Simulation summary

Compound	Case	Method	Remark	Lower limit of log10 of the uptake rate on TiN(100) over that on SiO2 at 400 °C	Upper estimate of the log10 relative uptake rate, TiN (100) versus SiO2, at 400 °C
bare (100) face of TiN vs. amorphous SiO2 with 4.1 OH per nm²	initial uptake of MoCl5 after the inhibitor benzotriazole (100 Pa; a layer with a one-molecule gap in each cell wherever it stays), p_precursor = 10 Pa	transition-state theory on rev-vdW-DF2//r2SCAN+rVV10 (no better than guessing on published processes)	this method missed its lab check on sticking probabilities; first steps on ideal surfaces, not a film's selectivity; one patch of a glass that a learned potential made; the limits are for a further step that takes 1 s or no time; the slab has a lower form; this approach missed its lab check on selectivity; uptake on SiO2 may be too low; uptake on TiN(100) is rough	-9.8	-7.8